Calculated properties

ordered BaMo₀.₅W₂.₅Se₃ (space group Pm) was studied in vdW-DF-cx (remark: doubtful: it includes the strain energy of another functional's geometry), where its energy relative to the composition-weighted average of BaMo₃Se₃ and BaW₃Se₃ in their P63/m forms equals -0.912 meV per atom.